Simulation summary

SnPtS3Se, sheet, +6% uniaxial strain along a shortest lattice vector by MACE-MPA-0+D3(BJ) (machine-learned potential) → energy relative to the unstrained cell 28.77 meV/atom, uniaxial stress, positive in tension 4.001 N/m
4H-SiC, +1.6% uniaxial strain along [1-100] by PW91 → energy relative to the unstrained cell 3.742 meV/atom, uniaxial stress, positive in tension 7.263 GPa
MnCoPdNi (Pmm2), +2% biaxial strain in the (010) plane, other dimensions held by PBE (remark: doubtful) → energy relative to the unstrained cell 10.07 meV/atom
Al5Ni (C2/m, No. 12), -3% uniaxial strain along [100] by EAM (force field) → energy relative to the unstrained cell 5.189 meV/atom, uniaxial stress, positive in tension -3.696 GPa
Zn7S5Se2 (I-4m2), +2.25% shear strain between [001] and [100] by Stillinger-Weber (force field) → energy relative to the unstrained cell 1.054 meV/atom, shear stress 0.729 GPa
InAg3Au (R3m, No. 160), -0.75% biaxial strain in the (0001) plane by SevenNet-l3i5 (machine-learned potential) → energy relative to the unstrained cell 0.566 meV/atom, mean in-plane stress, positive in tension -0.630 GPa
PdNiCo10Fe2Mn2 (I4/mmm, No. 139), +2% biaxial strain in the (001) plane, other dimensions held by PBEsol (remark: doubtful) → energy relative to the unstrained cell 11.30 meV/atom
Pb2TiRuO6 (Pmm2), +1.6% biaxial strain in the (001) plane by MACE-MPA-0 (machine-learned potential) → energy relative to the unstrained cell 3.662 meV/atom, mean in-plane stress, positive in tension 2.801 GPa
CrGeTe2 (Pnnm, No. 58), +1.6% biaxial strain in the (001) plane by PET-OMat-S (machine-learned potential) → energy relative to the unstrained cell 2.796 meV/atom, mean in-plane stress, positive in tension 1.093 GPa
orthorhombic ZnSiN2, +2.4% biaxial strain in the (010) plane, other dimensions held by MACE-MPA-0 (machine-learned potential) → energy relative to the unstrained cell 16.53 meV/atom, mean in-plane stress, positive in tension 9.926 GPa
Cd2AgCCl (P4/mmm, No. 123), +1.5% shear strain between [100] and [001] by PBE → energy relative to the unstrained cell 0.228 meV/atom, shear stress 0.256 GPa
L10 NiFe (P4/mmm, No. 123), +2% biaxial strain in the (001) plane by PET-OMat-S (machine-learned potential) → energy relative to the unstrained cell 5.396 meV/atom, mean in-plane stress, positive in tension 3.705 GPa
ordered WSe0.5Te1.5, 2D form, +1.5% uniaxial strain in its plane, at right angles to a shortest lattice vector by Stillinger-Weber (force field) → energy relative to the unstrained cell 2.262 meV/atom, uniaxial stress, positive in tension 1.361 N/m
TiZrBa2O6 (Pmm2, No. 25), +3% biaxial strain in the (001) plane by rigid-ion Morse (force field) (remark: doubtful) → energy relative to the unstrained cell 24.17 meV/atom, mean in-plane stress, positive in tension 8.716 GPa
ordered NbAs0.25P0.75 (C2, No. 5), +4.5% shear strain between [001] and [010] by r²SCAN → energy relative to the unstrained cell 10.85 meV/atom, shear stress 4.806 GPa
Sn2Cu3Ni3 (Pm, No. 6), +1.5% shear strain between [010] and [001] by PET-OMAD-S (machine-learned potential) → energy relative to the unstrained cell 0.515 meV/atom, shear stress 0.839 GPa
AlGa2In2As5 (R3m, No. 160), +1% uniaxial strain along [1-100] by PET-MAD-S 1.6 (machine-learned potential) → energy relative to the unstrained cell 0.682 meV/atom, uniaxial stress, positive in tension 0.871 GPa
Sn2Mg2As3 (R3m, No. 160), -2% biaxial strain in the (10-10) plane by PET-OMAD-S (machine-learned potential) → energy relative to the unstrained cell 4.263 meV/atom, mean in-plane stress, positive in tension -1.546 GPa
ScLuTa2O8 (P2), +1.5% uniaxial strain along [001] by PET-OMat-S (machine-learned potential) → energy relative to the unstrained cell 1.841 meV/atom, uniaxial stress, positive in tension 3.188 GPa
chalcopyrite ZnGeAs2 (I-42d, No. 122), -0.5% biaxial strain in the (110) plane by PBEsol → energy relative to the unstrained cell 0.556 meV/atom, mean in-plane stress, positive in tension -0.735 GPa
CoVO4 (Cmmm), -1% biaxial strain in the (010) plane by CHGNet 0.3.0 (machine-learned potential) → energy relative to the unstrained cell 1.333 meV/atom, mean in-plane stress, positive in tension -0.907 GPa
ordered Cd0.5Zn0.5S (P3m1, No. 156), +3% biaxial strain in the (10-10) plane, other dimensions held by MACE-MPA-0 (machine-learned potential) → energy relative to the unstrained cell 16.33 meV/atom, mean in-plane stress, positive in tension 3.494 GPa
InAlPAs (R3m), +2% biaxial strain in the (10-10) plane, other dimensions held by PET-MAD-S 1.6 (machine-learned potential) → energy relative to the unstrained cell 9.217 meV/atom, mean in-plane stress, positive in tension 2.934 GPa
Sb2SeTe2, sheet, +1.5% uniaxial strain along a shortest lattice vector by PBEsol → energy relative to the unstrained cell 1.163 meV/atom, uniaxial stress, positive in tension 0.854 N/m